Calculated properties

Task: estimate the scalar-relativistic LDA result for an isolated neutral Y–I atom pair (state: lowest found, energy reference: free atoms) (remark: not checked against measurements).
Answer: E_int at R = 0.8 Å 610.3 eV, E_int at R = 0.9 Å 386.9 eV, E_int at R = 1 Å 256.6 eV, E_int at R = 1.1 Å 175.1 eV, E_int at R = 1.2 Å 120.9 eV and E_int at R = 1.3 Å 83.48 eV

Task: estimate the transition-state theory on rev-vdW-DF2//r²SCAN+rVV10 result for the reaction C5H13O3Si* + H* → C5H14O3Si at a full inhibitor layer of trimethoxy(propyl)silane (bound by Si(nPr)(OMe)3 + H* → SiC5H13O2* + CH4O; 1.6 per nm²) on a-Ta₂O₅ (4.7 OH/nm²) (1.27 nm² supercell) (remark: r2SCAN+rVV10 missed its lab check on layers' densities and losses; a higher saddle may lie on the way; one patch of a glass that a learned potential made; other bonds change too; the slab has a lower form).
Answer: Arrhenius activation energy of the forward reaction at 250 °C 1.35 eV, 250 °C rate constant in the forward direction, as log10(k/s⁻¹) -0.8 and log10(k_rev/s⁻¹) at 250 °C 4.4

Q: What does harmonic transition-state theory on RPBE//rev-vdW-DF2 give for the decomposition of surface-bound CH₂NCH to surface-bound CH₂NC and hydrogen adatom on Cu(111)?
A: The log10(kf/s⁻¹) at 200 °C is 8.1, the log10(kf/s⁻¹) at 300 °C is 9.2, the log10(kf/s⁻¹) at 400 °C is 10.0 and the base-10 logarithm of the per-site reverse rate constant in s⁻¹ at 300 °C and unit coverages is 6.1.

Q: What does scalar-relativistic r²SCAN give for an isolated neutral Rb–W atom pair (lowest-energy state found, μ > 0 for W(δ+) polarity)?
A: The electric dipole moment at an internuclear distance of 0.8 Å is -1.70 D, the electric dipole moment at an internuclear distance of 0.9 Å is -1.01 D, the electric dipole moment at an internuclear distance of 1 Å is -1.11 D, the electric dipole moment at an internuclear distance of 1.1 Å is -0.79 D, the electric dipole moment at an internuclear distance of 1.2 Å is -0.60 D and the electric dipole moment at an internuclear distance of 1.3 Å is -0.36 D.